Formula & Symmetry & Theory & Result \\
\hline
CsRh(HF2)F4 & P-1 & r²SCAN & F 2p electron count per atom (filled states) 5.5; band center ε_2p − E$_{VBM}$ of occupied F states -3.75 eV \\
CsTlSeO4 & I-4 & r2SCAN+rVV10 & electric field gradient V$_{zz}$ at Cs 7.72 ×10²¹ V/m²; EFG asymmetry (Cs) 0.00; absolute value of eQV_zz/h at the cesium nucleus 0.640 MHz; max. NQR freq. (Cs) 0.137 MHz; electric field gradient V$_{zz}$ at Tl 6.90 ×10²¹ V/m²; EFG asymmetry (Tl) 0.00 \\
La2IrZn2 & C2/m & r²SCAN & bulk modulus K 60 GPa \\
NiSr$_2$SbO$_6$ & No. 87 & r2SCAN+U & mean Ni spin moment together with the spin it induces in its surroundings 1 μ_B \\
Cs4In3PuBr12 & Im-3m & r2SCAN+U & Pu 5f electron count per atom (filled states) 5.3; Pu 5f-band center vs. E$_F$ (occupied states) -2.08 eV; Br 4p electron count per atom (filled states) 5.4; Br 4p-band center vs. E$_F$ (occupied states) -3.65 eV \\
ZrSbSe & No. 71 & r²SCAN & ρλ product along the least favorable axis 287 ×10⁻¹⁶ Ω m² \\
RuHfGe & No. 189 & r²SCAN & bulk modulus K 203 GPa \\
SnNi$_3$La$_2$Ge$_4$ & No. 115 & r²SCAN & lanthanum 5d density of states at the Fermi energy per eV per lanthanum atom 0.35; lanthanum 4f density of states at the Fermi energy per eV per lanthanum atom 0.072; nickel 3d density of states at the Fermi energy per eV per nickel atom 0.44; tin 5s density of states at the Fermi energy per eV per tin atom 0.035; tin 5p density of states at the Fermi energy per eV per tin atom 0.13; germanium 4s density of states at the Fermi energy per eV per germanium atom 0.040 \\
InCu$_2$ & No. 227 & r²SCAN & bare conduction-electron plasma energy E$_p$ 6.50 eV; lowest-energy plasmon 13.26 eV; Q$_{LSP}$ (−ε′/ε″) at 633 nm 0.87; solar absorptivity of the opaque material 27 %; T$_{lum}$ (film thickness 10 nm) 18 %; average interband contribution to Im(ε) in the 800–2500 nm range 44 \\
YCoAl5 & P4/mmm & r²SCAN & mean Y Bader volume 15.2 Å³; mean Co Bader volume 30.8 Å³; mean Al Bader volume 14.7 Å³ \\
In$_3$Au$_8$Sr$_3$ & No. 12 & r²SCAN & computed E$_g$ (with SOC) 0.00 eV \\
VSbTe$_4$ & No. 12 & r2SCAN+rVV10 & stiffness coefficient c$_{11}$ 31.5 GPa; stiffness coefficient c$_{12}$ 18.8 GPa; stiffness coefficient c$_{13}$ 21.3 GPa; stiffness coefficient c$_{22}$ 65.9 GPa; stiffness coefficient c$_{23}$ 28.0 GPa; stiffness coefficient c$_{33}$ 82.4 GPa \\
Al$_6$Ga$_3$Ag & No. 36 & r²SCAN & bare conduction-electron plasma energy E$_p$ 5.49 eV; lowest of the three principal unscreened plasma energies 5.10 eV; lowest-energy plasmon 14.17 eV; Q$_{LSP}$ (−ε′/ε″) at 633 nm 1.5; solar absorptivity of the opaque material 14 %; T$_{lum}$ (film thickness 10 nm) 10 % \\
RhZr$_5$ & No. 12 & r²SCAN & Zr–Rh nearest-neighbor distance 2.76 Å; shortest Zr–Zr bond length 3.05 Å \\
La4IrS3 & Cmmm & r2SCAN+rVV10 & ε$_2$^inter(3 eV) 8.1; ε$_2$^inter(5 eV) 6.6 \\
ReZrSi & No. 189 & r²SCAN & optical absorption per unit volume of a small spherical particle in water between 400 and 700 nm 6.9 μm²/μm³; optical absorption per unit volume of a small spherical particle in water between 700 and 1350 nm 2.5 μm²/μm³ \\
Sr2MnF6 & P42/mnm & r2SCAN+U & Mn 3d electron count per atom (filled states) 5.1; band center ε_3d − E$_{VBM}$ of occupied Mn states -1.58 eV; F 2p electron count per atom (filled states) 5.8; band center ε_2p − E$_{VBM}$ of occupied F states -3.79 eV \\
Sr$_6$Te$_3$SeS$_2$ & No. 12 & r2SCAN+rVV10 & S 3p electron count per atom (filled states) 5.4; band center ε_3p − E$_{VBM}$ of occupied S states -2.00 eV \\
C$_{38}$H$_{30}$CuN$_4$O$_4$ & No. 2 & r2SCAN+rVV10 & spontaneous magnetization 0.016 T \\
RhZr$_4$Ge & No. 97 & r²SCAN & bare conduction-electron plasma energy E$_p$ 2.84 eV; lowest of the three principal unscreened plasma energies 1.92 eV; lowest-energy plasmon 17.17 eV; Q$_{LSP}$ (−ε′/ε″) at 633 nm 0.40; solar absorptivity of the opaque material 37 %; T$_{lum}$ (film thickness 10 nm) 26 % \\
NaBiZn₂F₈ & Cmmm, orthorhombic & r²SCAN & heat of formation -2.6 eV atom⁻¹ \\
Ga$_2$La$_2$Te & No. 166 & r2SCAN+rVV10 & heat of formation -1.3 eV atom⁻¹ \\
KHoBeF6 & P21/m & r²SCAN & elastic shear modulus 29.7 GPa; E 75.4 GPa; Poisson's ratio 0.27; theoretical density 4.67 g/cm^3; inverse volume compressibility 50.9 GPa; universal anisotropy index A^U 0.98 \\
AlSiTe$_3$ & No. 162 & r2SCAN+rVV10 & energy separation ΔE to the next valence band 0.00 eV \\
V2PdPt3 & Cmmm & r²SCAN & vanadium 3d density of states at the Fermi energy per eV per vanadium atom 1.47; palladium 4d density of states at the Fermi energy per eV per palladium atom 0.54; platinum 5d density of states at the Fermi energy per eV per platinum atom 0.46 \\
CuIr$_3$Sr$_2$As$_4$ & No. 115 & r²SCAN & real part of the dielectric function at 633 nm -4.5; imaginary permittivity ε″ at 633 nm 9.3 \\
CdCu$_2$Pr$_2$ & No. 12 & r²SCAN & λ at the reflectance dip 440 nm; R at the reflectance dip 43 % \\
C₁₀H₁₁CoNO₈ & P2₁ & r2SCAN+rVV10 & effective hole mass for density of states calculations 10 m0; valence band effective density of states N$_v$ at room temperature 8.4e+20 cm^-3; VB1–VB2 splitting in the spin channel of the VBM 0.18 eV \\
GaZr$_4$C$_2$P & No. 187 & r²SCAN & Zr 4d electron count per atom (filled states) 2.9; Ga 4s electron count per atom (filled states) 1.3; Ga 4s-band center vs. E$_F$ (occupied states) -5.70 eV; Ga 4p electron count per atom (filled states) 2.2; Ga 4p-band center vs. E$_F$ (occupied states) -1.68 eV; C 2p electron count per atom (filled states) 3.3 \\
Cu$_2$RuZr$_3$ & No. 164 & r²SCAN & absolute value of eQV_zz/h at the copper nucleus 0.523 MHz; max. NQR freq. (Cu) 0.262 MHz \\
CrTiO$_8$S & No. 1 & r²SCAN & electron effective mass along an axis tilted 14 degrees from [011] 1.7 m0; electron effective mass along an axis tilted 22 degrees from [110] 4.2 m0; electron effective mass along an axis tilted 16 degrees from [101] 13 m0 \\
PtNiSc$_2$ & No. 123 & r²SCAN & bandwidth of hyperbolic dispersion 0.00 eV; average interband contribution to Im(ε) in the 800–2500 nm range 13 \\